alpha-quartz SiO₂, B_Si–Cuᵢ center, net spin 1 μB at charge -1 and 0 μB at charge -2, in a metastable form at charge -2; r²SCAN (remark: one charge is never the lowest (negative U); such values missed their lab check); Franck–Condon energy EFC in final charge state -1, from the ground-state geometry of initial charge state -2 1.35 eV; Huang–Rhys factor in charge state -1, starting from the geometry of charge state -2 31; effective phonon energy ħΩ in charge state -1, along the -1/-2 configuration coordinate 35 meV; Franck–Condon energy EFC in final charge state -2, from the ground-state geometry of initial charge state -1 1.46 eV; Huang–Rhys factor in charge state -2, starting from the geometry of charge state -1 31; effective phonon energy ħΩ in charge state -2, along the -1/-2 configuration coordinate 40 meV